At the a dielectric-dependent hybrid + SOC level, the β-(Al0.75In0.25)2O3–β-Al0.25In0.25Ga1.5O3 heterointerface, coherently strained to (001)-oriented β-Ga2O3 (remark: this method failed a lab check: barrier for holes) shows a valence band offset of β-(Al0.75In0.25)2O3 with respect to β-Al0.25In0.25Ga1.5O3 of -0.262 eV.
According to a dielectric-dependent hybrid + SOC, β-Al0.75Ga1.25O3/β-Al1.5In0.5O3 on β-Ga2O3(−201) (remark: this method failed a lab check: barrier for holes) has a valence band offset of β-Al0.75Ga1.25O3 with respect to β-Al1.5In0.5O3 of -0.0410 eV.
According to HSE06 + SOC, the MgZnO (25% Mg)–ZnO heterointerface, coherently strained to (0001)-oriented Cd0.25Zn0.75O (remark: this method failed a lab check: barrier for holes) has a valence band offset of Mg0.25Zn0.75O with respect to ZnO of -0.192 eV.
At the HSE06 + SOC level, the Zn0.875Mg0.125S0.9375Te0.0625–AlP heterointerface, coherently strained to (110)-oriented ZnS shows a valence band offset of Zn0.875Mg0.125S0.9375Te0.0625 with respect to AlP of -0.398 eV, a theoretical Eg(Zn0.875Mg0.125S0.9375Te0.0625) of 2.95 eV and a theoretical Eg(AlP) of 2.02 eV.
At the a dielectric-dependent hybrid + SOC level, the β-Al0.25In0.25Ga1.5O3–β-(In0.125Ga0.875)2O3 heterointerface, coherently strained to (−201)-oriented β-Ga2O3 (remark: this method failed a lab check: barrier for holes) shows a valence band offset of β-Al0.25In0.25Ga1.5O3 with respect to β-(In0.125Ga0.875)2O3 of -0.0255 eV.
According to a dielectric-dependent hybrid + SOC, the SrHf0.25Ti0.75O3–Sr0.5Pb0.5TiO3 heterointerface, coherently strained to (001)-oriented SrTiO3 has a valence band offset of SrHf0.25Ti0.75O3 with respect to Sr0.5Pb0.5TiO3 of -1.11 eV, a theoretical Eg(SrHf0.25Ti0.75O3) of 3.75 eV and a theoretical Eg(Sr0.5Pb0.5TiO3) of 2.54 eV.
According to a dielectric-dependent hybrid + SOC, the BaSnO3–LaScO3 heterointerface, coherently strained to (001)-oriented BaSn0.5Ge0.5O3 has a valence band offset of BaSnO3 with respect to LaScO3 of -0.617 eV, a theoretical Eg(BaSnO3) of 3.60 eV and a theoretical Eg(LaScO3) of 6.18 eV.
At the HSE06 + SOC level, In0.125Al0.8125Ga0.0625N/GaN on GaN(0001) (remark: this method failed a lab check: barrier for holes) shows a valence band offset of In0.125Al0.8125Ga0.0625N with respect to GaN of -0.428 eV.
According to HSE06 + SOC, the ZnSTe (6.25% Te)–AlP heterointerface, coherently strained to (110)-oriented ZnS has a valence band offset of ZnS0.9375Te0.0625 with respect to AlP of -0.328 eV, a theoretical Eg(ZnS0.9375Te0.0625) of 2.88 eV and a theoretical Eg(AlP) of 2.02 eV.
At the HSE06 + SOC level, the AlGaN (31.25% Al)–AlN heterointerface, coherently strained to (0001)-oriented Al0.4375Ga0.5625N (remark: this method failed a lab check: barrier for holes) shows a valence band offset of Al0.3125Ga0.6875N with respect to AlN of 0.400 eV.
At the a dielectric-dependent hybrid + SOC level, the β-Ga2O3–β-Al0.25In0.25Ga1.5O3 heterointerface, coherently strained to (010)-oriented β-Ga2O3 (remark: this method failed a lab check: barrier for holes) shows a valence band offset of β-Ga2O3 with respect to β-Al0.25In0.25Ga1.5O3 of -0.0284 eV.
At the a dielectric-dependent hybrid + SOC level, the YAl0.25In0.75O3–SrZrO3 heterointerface, coherently strained to (001)-oriented KTa0.75Nb0.25O3 shows a valence band offset of YAl0.25In0.75O3 with respect to SrZrO3 of 0.476 eV, a theoretical Eg(YAl0.25In0.75O3) of 5.26 eV and a theoretical Eg(SrZrO3) of 5.90 eV.
At the a dielectric-dependent hybrid + SOC level, the β-(Al0.375Ga0.625)2O3–β-AlGaO3 heterointerface, coherently strained to (001)-oriented β-(Al0.375Ga0.625)2O3 (remark: this method failed a lab check: barrier for holes) shows a valence band offset of β-(Al0.375Ga0.625)2O3 with respect to β-AlGaO3 of 0.0629 eV.
At the a dielectric-dependent hybrid + SOC level, the SrHfO3–SrZrO3 heterointerface, coherently strained to (001)-oriented BaSn0.5Ti0.5O3 shows a valence band offset of SrHfO3 with respect to SrZrO3 of 0.0260 eV, a theoretical Eg(SrHfO3) of 6.41 eV and a theoretical Eg(SrZrO3) of 5.91 eV.
At the a dielectric-dependent hybrid + SOC level, the K0.5Ag0.5TaO3–KTaO3 heterointerface, coherently strained to (001)-oriented K0.5Ag0.5TaO3 shows a valence band offset of K0.5Ag0.5TaO3 with respect to KTaO3 of 0.307 eV, a theoretical Eg(K0.5Ag0.5TaO3) of 3.58 eV and a theoretical Eg(KTaO3) of 3.81 eV.
At the a dielectric-dependent hybrid + SOC level, β-Ga2O3/β-In0.25Ga1.75O3 on β-Al0.5Ga1.5O3(010) (remark: this method failed a lab check: barrier for holes) shows a valence band offset of β-Ga2O3 with respect to β-In0.25Ga1.75O3 of -0.00604 eV.
According to a dielectric-dependent hybrid + SOC, the Na0.5Ag0.5NbO3–YScO3 heterointerface, coherently strained to (001)-oriented SrTiO3 has a valence band offset of Na0.5Ag0.5NbO3 with respect to YScO3 of 0.744 eV, a theoretical Eg(Na0.5Ag0.5NbO3) of 2.49 eV and a theoretical Eg(YScO3) of 6.84 eV.
According to a dielectric-dependent hybrid + SOC, the AgNb0.75Sb0.25O3–Ca0.5Pb0.5SnO3 heterointerface, coherently strained to (001)-oriented SrTiO3 has a valence band offset of AgNb0.75Sb0.25O3 with respect to Ca0.5Pb0.5SnO3 of -0.308 eV, a theoretical Eg(AgNb0.75Sb0.25O3) of 2.56 eV and a theoretical Eg(Ca0.5Pb0.5SnO3) of 3.51 eV.
According to a dielectric-dependent hybrid + SOC, the SrTiO3–PbSnO3 heterointerface, coherently strained to (001)-oriented BaTiO3 has a valence band offset of SrTiO3 with respect to PbSnO3 of -0.192 eV, a theoretical Eg(SrTiO3) of 3.37 eV and a theoretical Eg(PbSnO3) of 3.18 eV.
According to a dielectric-dependent hybrid + SOC, BaTiO3/CaSnO3 on BaTiO3(001) has a valence band offset of BaTiO3 with respect to CaSnO3 of 1.02 eV, a theoretical Eg(BaTiO3) of 3.19 eV and a theoretical Eg(CaSnO3) of 4.80 eV.
According to HSE06 + SOC, GaAs0.5Sb0.5/In0.375Ga0.625As on InP(001) has a valence band offset of GaAs0.5Sb0.5 with respect to In0.375Ga0.625As of 0.314 eV, a theoretical Eg(GaAs0.5Sb0.5) of 0.741 eV and a theoretical Eg(In0.375Ga0.625As) of 0.602 eV.
According to a dielectric-dependent hybrid + SOC, Ba0.5Sr0.5TiO3/NaTaO3 on K0.5Ag0.5TaO3(001) has a valence band offset of Ba0.5Sr0.5TiO3 with respect to NaTaO3 of 0.488 eV, a theoretical Eg(Ba0.5Sr0.5TiO3) of 3.28 eV and a theoretical Eg(NaTaO3) of 4.17 eV.
According to HSE06 + SOC, the CdMgS (6.25% Cd)–GaAs heterointerface, coherently strained to (110)-oriented GaAs has a valence band offset of Cd0.0625Mg0.9375S with respect to GaAs of -2.52 eV, a theoretical Eg(Cd0.0625Mg0.9375S) of 4.26 eV and a theoretical Eg(GaAs) of 1.30 eV.
At the HSE06 + SOC level, the AlGaN (81.25% Al)–GaN heterointerface, coherently strained to (0001)-oriented GaN (remark: this method failed a lab check: barrier for holes) shows a valence band offset of Al0.8125Ga0.1875N with respect to GaN of -0.427 eV.